the first transition state in the aqueous cleavage of the Ge-N bond of GeF3-NHGe(OH)3 (a cluster model of the oxidised surface of a nitride of Ge) by HF with H3O⁺, 3 further explicit waters, etchant at 1 mol/L, its parts already together, associative path; at this point: Ge-O forms; B3LYP-D4/C-PCM; Ge-N bond distance (bond to the leaving group) 1.776 Å; imaginary frequency magnitude 38 cm^-1; r(Ge–O, forming) 3.352 Å; forming bond–leaving group bond angle 72 deg
third intermediate in the aqueous cleavage of the Ge-N bond of GeF3-NHGe(OH)3 (a cluster model of the oxidised surface of a nitride of Ge) by HF with H3O⁺, 3 further explicit waters, etchant at 1 mol/L, its parts already together, associative path; at this point: adduct; B3LYP-D4/C-PCM; Ge-N bond distance (bond to the leaving group) 2.036 Å; new-bond length d(Ge–O) 1.954 Å; angle between the newly formed bond and the leaving-group bond 88 deg
GeF3-NH2 cluster (model of an oxidised germanium nitride surface) at the second transition state of aqueous Ge-N cleavage by H3PO4, 3 further explicit waters, etchant at 1 mol/L, associative path; at this point: Ge-O forms; B3LYP-D4/C-PCM; Ge-N bond distance (bond to the leaving group) 1.977 Å; imaginary frequency magnitude 107 cm^-1; r(Ge–O, forming) 3.112 Å; forming bond–leaving group bond angle 90 deg
the second transition state in the aqueous cleavage of the Ge-N bond of GeF3-NH2 (a cluster model of the oxidised surface of a nitride of Ge) by HCl, 3 further explicit waters, etchant at 1 mol/L, its parts already together, associative path; at this point: H transfer; B3LYP-D4/C-PCM; Ge-N bond distance (bond to the leaving group) 1.870 Å; imaginary frequency magnitude 567 cm^-1